DFT results

ωB97M-V//ωB97X-D3(BJ) run on the gas-phase dissociation Sn(MeCp)2⁻ (rearranged) → Sn(MeCp) + MeCp⁻ (remark: not checked against measurements) finished: ΔE_diss(0 K) = 1.38 eV
ωB97M-V//ωB97X-D3(BJ) run on gas-phase dissociation LaCp2(SH)⁺ → LaCp(SH) + Cp⁺ (remark: not checked against measurements) finished: ΔE_diss(0 K) = 5.08 eV
ωB97M-V//ωB97X-D3(BJ) run on gas-phase dissociation BMe2Ph⁻ → BMe2 + Ph⁻ (remark: not checked against measurements; more diffuse functions might bind the anion more) finished: ΔE_diss(0 K) = 3.94 eV
ωB97M-V//ωB97X-D3(BJ) run on gas-phase dissociation WCl5(thf)⁻ → WCl4(thf)⁻ + Cl, thf: tetrahydrofuran (remark: not checked against measurements; far from the other functionals) finished: ΔE_diss(0 K) = 3.93 eV
ωB97M-V//ωB97X-D3(BJ) run on gas-phase dissociation Ni(allyl)(hfac)⁺ (rearranged) → Ni(allyl) + hfac⁺ (rearranged), hfac: hexafluoroacetylacetonato (remark: not checked against measurements) finished: ΔE_diss(0 K) = 6.56 eV
ωB97M-V//ωB97X-D3(BJ) run on gas-phase dissociation InCl2(hmds)⁻ → InCl2 + hmds⁻, hmds: bis(trimethylsilyl)amido (remark: not checked against measurements) finished: ΔE_diss(0 K) = 2.74 eV
ωB97M-V//ωB97X-D3(BJ) run on gas-phase dissociation Pd(NH2)(acac)⁺ → Pd(NH2) + acac⁺ (rearranged), acac: acetylacetonato (remark: not checked against measurements) finished: ΔE_diss(0 K) = 3.50 eV
ωB97M-V//ωB97X-D3(BJ) run on gas-phase dissociation YCl2(NMe2)⁻ → YCl(NMe2)⁻ + Cl (remark: not checked against measurements) finished: ΔE_diss(0 K) = 5.33 eV
ωB97M-V//ωB97X-D3(BJ) run on gas-phase dissociation SbH2(NEt2)⁺ → SbH(NEt2) + H⁺ (remark: not checked against measurements; the ion is at best metastable) finished: ΔE_diss(0 K) = 8.69 eV
ωB97M-V//ωB97X-D3(BJ) run on gas-phase dissociation Y(NH2)(NEtMe)2⁺ (rearranged) → Y(NEtMe)2 + NH2⁺ (remark: not checked against measurements) finished: ΔE_diss(0 K) = 8.62 eV
ωB97M-V//ωB97X-D3(BJ) run on gas-phase dissociation HfMe(NMe2)2⁺ → HfMe(NMe2) + NMe2⁺ (rearranged) (remark: not checked against measurements; the spin-orbit correction may lower a closed shell slightly too much) finished: ΔE_diss(0 K) = 3.99 eV
ωB97M-V//ωB97X-D3(BJ) run on the gas-phase dissociation GeCl3(hfac)⁻ → GeCl3⁻ + hfac, hfac: hexafluoroacetylacetonato (remark: not checked against measurements) finished: ΔE_diss(0 K) = 1.89 eV
ωB97M-V//ωB97X-D3(BJ) run on gas-phase dissociation Zr(OMe)3(OSiMe3)⁻ → Zr(OMe)2(OSiMe3) + OCH3⁻ (remark: not checked against measurements; the ion is at best metastable) finished: ΔE_diss(0 K) = 3.02 eV
ωB97M-V//ωB97X-D3(BJ) run on gas-phase dissociation Co(acac)(C4H6)⁻ → Co(acac)⁻ + 1,3-C4H6, acac: acetylacetonato, ligand: butadiene (remark: not checked against measurements; a ground state's spin is unsure) finished: ΔE_diss(0 K) = 2.06 eV
ωB97M-V//ωB97X-D3(BJ) run on gas-phase dissociation LaCl3(thf)⁺ → LaCl2(thf)⁺ + Cl, thf: tetrahydrofuran (remark: not checked against measurements) finished: ΔE_diss(0 K) = 1.03 eV
ωB97M-V//ωB97X-D3(BJ) run on the gas-phase dissociation NbPhCl4⁻ → NbCl4⁻ + Ph (remark: not checked against measurements) finished: ΔE_diss(0 K) = 2.36 eV